DFT results

formula; symmetry; functional; cell volume per atom [Å³ per atom]
ScTlSiSeS₃; No. 4; DFT (r2SCAN); 24.0